r²SCAN gives Ag4TeS7 (space group Pm) a magnetic moment of 0.00 μB/atom.
r²SCAN gives monoclinic Ni₅O₃(OH)₄ (space group C2) a mean atomic volume of 8.2 Å³/atom.
DD-RSH-CAM predicts that orthorhombic Na₃PS₄ (space group Pmn2₁) has a calculated minimum direct energy gap less the fundamental gap with the dielectric-dependent range-separated hybrid DD-RSH-CAM of 0.00 eV.
r2SCAN+D4 predicts that GaTeI (space group P21/c) has a ΔHf of -0.50 eV atom⁻¹.
r²SCAN gives monoclinic CaNbO₃(OH) (space group Pc) (remark: without LO-TO splitting) a highest optical phonon frequency at Γ of 3386 cm-1.
Experimentally, Cs2ZnCl4 (Pnma) has a formation enthalpy of -1340.5 kJ/mol (298.2 K, solution calorimetry). r²SCAN gives Cs2ZnCl4 (space group Pnma) a ΔHf of -1.99 eV atom⁻¹.
r2SCAN, of the electrons alone, at long wavelengths gives triclinic Li₂AlCl₅ (space group P1̄) an optical anisotropy Δn of 0.003 and an index of refraction (n) of 1.642.
HSE gives hexagonal CsAs₄O₆Br (space group P6/mmm) a calculated Eg (direct) of 4.60 eV.